Computed values

crystal, theory, remark, thermodynamic threshold energy at 0 K [eV]
dissociative electron capture by gaseous HfFCl2 to give HfFCl + Cl⁻, CCSD(T)//ωB97X-D3(BJ), not checked against measurements; spin-contaminated, 1.57